C17H18O5 [C2] by r2SCAN+rVV10 -> C 2p orbital occupancy per atom 2.7, occupied C 2p band centre relative to the VBM -5.00 eV, H 1s orbital occupancy per atom 0.7, occupied H 1s band centre relative to the VBM -4.90 eV, O 2p orbital occupancy per atom 4.4, occupied O 2p band centre relative to the VBM -4.05 eV
Y6RuPd5 [Cmmm] by r²SCAN -> Y 4d orbital occupancy per atom 2.0, Y 4d-band center vs. E_F (occupied states) -2.41 eV, Ru 4d orbital occupancy per atom 7.5, Ru 4d-band center vs. E_F (occupied states) -1.75 eV, Pd 4d orbital occupancy per atom 9.3, Pd 4d-band center vs. E_F (occupied states) -3.45 eV